First-principles data

Compound & Space group & Method & Mean Sb-site bond distance (CN = 12) [Å] \\
\hline
Au$_{4}$AgSb & C2/m & DFT (r2SCAN) & 3.013 \\